Simulation summary

Task: estimate the r2SCAN+rVV10 result for H$_{3}$LiO$_{6}$Se$_{2}$ [Pc].
Answer: cohesive energy E$_{coh}$ 3.73 eV/atom

Q: What does r2SCAN give for NbMn2 [P63/mmc]?
A: The cohesive energy E$_{coh}$ is 4.35 eV/atom.

Q: What does r2SCAN give for ZnIn2Te4 [I-4]?
A: The cohesive energy E$_{coh}$ is 2.69 eV/atom.

Q: What does r2SCAN give for cadmium telluromolybdate [P-42$_{1}$m]?
A: The cohesive energy E$_{coh}$ is 4.53 eV/atom.

Task: estimate the diffusion Monte Carlo result for rock-salt NaCl [Fm-3m] (on the r2SCAN structure).
Answer: cohesive energy E$_{coh}$ 3.35 eV/atom
Measurements on it find a cohesive energy of 640 kJ/mol (enthalpy of atomization).

Task: estimate the AFQMC result for antifluorite Li$_{2}$O (based on the r2SCAN crystal structure).
Answer: cohesive energy E$_{coh}$ 4.02 eV/atom
In experiments on it, the cohesive energy is 279.5 kcal/mol (atomization energy per formula unit).

Q: What does diffusion Monte Carlo give for cadmoselite (CdSe) (based on the r²SCAN-rVV10 crystal structure)?
A: The cohesive energy E$_{coh}$ is 2.55 eV/atom.
Experiment gives CdSe (P63mc) a cohesive energy of 484 kJ/mol (heats of formation).

Q: What does RPA give for B$_{3}$Cr$_{5}$ [I4/mcm] (based on the r2SCAN crystal structure)?
A: The cohesive energy E$_{coh}$ is 4.77 eV/atom.

Q: What does r2SCAN give for Br$_{3}$Mo [Pmmn]?
A: The cohesive energy E$_{coh}$ is 3.20 eV/atom.

Q: What does r2SCAN give for grossular garnet Al$_{2}$Ca$_{3}$O$_{12}$Si$_{3}$?
A: The cohesive energy E$_{coh}$ is 6.38 eV/atom.

Task: estimate the r2SCAN result for ThSi2-type BaGe$_{2}$ [I4$_{1}$/amd].
Answer: cohesive energy E$_{coh}$ 3.84 eV/atom

Q: What does diffusion Monte Carlo give for F$_{5}$Nb [C2/m] (based on the r²SCAN-rVV10 crystal structure)?
A: The cohesive energy E$_{coh}$ is 5.09 eV/atom.

Q: What does r2SCAN give for BaCuSF [P4/nmm]?
A: The cohesive energy E$_{coh}$ is 4.71 eV/atom.

Q: What does r2SCAN give for Hf$_{5}$Sn$_{3}$ [P6$_{3}$/mcm]?
A: The cohesive energy E$_{coh}$ is 5.66 eV/atom.

Q: What does r2SCAN give for Ba$_{2}$BiFeS$_{5}$ [Pnma]?
A: The cohesive energy E$_{coh}$ is 4.30 eV/atom.

Q: What does RPA give for LiH [Fm-3m] (on the r2SCAN structure)?
A: The cohesive energy E$_{coh}$ is 2.36 eV/atom.
When LiH (Fm-3m) is measured, the cohesive energy is 112.1 kcal/mol (atomization energy per formula unit).

Task: estimate the r2SCAN+rVV10 result for orthorhombic FeLaO$_{3}$ [Pnma].
Answer: cohesive energy E$_{coh}$ 6.39 eV/atom

Q: What does r2SCAN+rVV10 give for Pb$_{3}$Zr$_{5}$ [P6$_{3}$/mcm]?
A: The cohesive energy E$_{coh}$ is 5.30 eV/atom.

Q: What does RPA give for hexagonal Laves phase Os$_{2}$Y (based on the r2SCAN crystal structure)?
A: The cohesive energy E$_{coh}$ is 7.51 eV/atom.

Q: What does r2SCAN give for NiSc [Pm-3m]?
A: The cohesive energy E$_{coh}$ is 4.79 eV/atom.

Q: What does r2SCAN give for pyrite-type S$_{2}$Zn?
A: The cohesive energy E$_{coh}$ is 2.97 eV/atom.

Q: What does r2SCAN+rVV10 give for Bi2Ga4O9 [Pbam]?
A: The cohesive energy E$_{coh}$ is 4.75 eV/atom.

Task: estimate the r2SCAN result for foordite (Nb$_{2}$O$_{6}$Sn).
Answer: cohesive energy E$_{coh}$ 6.25 eV/atom

Q: What does r2SCAN give for CsCuS$_{6}$ [P-1]?
A: The cohesive energy E$_{coh}$ is 3.18 eV/atom.

Q: What does r2SCAN+rVV10 give for rock-salt LiCl [Fm-3m]?
A: The cohesive energy E$_{coh}$ is 3.59 eV/atom.
In the lab, it shows a cohesive energy of 164.8 kcal/mol, or 3.573 eV per atom.

Task: estimate the r2SCAN result for B$_{2}$CNi$_{2}$Y [I4/mmm].
Answer: cohesive energy E$_{coh}$ 6.12 eV/atom

Q: What does r2SCAN give for GdPt$_{2}$ [Fd-3m]?
A: The cohesive energy E$_{coh}$ is 6.26 eV/atom.

Q: What does r2SCAN+rVV10 give for zircon-type CrO$_{4}$Y?
A: The cohesive energy E$_{coh}$ is 6.12 eV/atom.

Q: What does r2SCAN+rVV10 give for Se$_{4}$Sn$_{2}$Sr [Fdd2] (remark: it relaxed far from the starting structure)?
A: The cohesive energy E$_{coh}$ is 3.77 eV/atom.

Q: What does r2SCAN give for AlZr$_{3}$ [Pm-3m]?
A: The cohesive energy E$_{coh}$ is 5.47 eV/atom.

Q: What does r2SCAN+rVV10 give for K$_{2}$Se$_{6}$Sn$_{2}$Zn [P4/ncc]?
A: The cohesive energy E$_{coh}$ is 3.28 eV/atom.

Q: What does r2SCAN+rVV10 give for szomolnokite (FeSO$_{4}$·H$_{2}$O)?
A: The cohesive energy E$_{coh}$ is 4.38 eV/atom.